DFT results

formula, case, theory, remark, "base-10 logarithm of the defect diffusivity in cm²/s at 100 °C, Fermi energy at the conduction band edge, with trapping at charge 0", "base-10 logarithm of the defect diffusivity in cm²/s at 200 °C, Fermi energy at the conduction band edge, with trapping at charge 0", "base-10 logarithm of the defect diffusivity in cm²/s at 300 °C, Fermi energy at the conduction band edge, with trapping at charge 0", "base-10 logarithm of the defect diffusivity in cm²/s at 400 °C, Fermi energy at the conduction band edge, with trapping at charge 0"
an O vacancy in amorphous InGaZnO4 of low density (5.53 g/cm³), 168-atom sample no. 8, r2SCAN + transition-state theory, a learned potential made the glass; not checked against measurements, -18.7, -15.1, -12.8, -11.2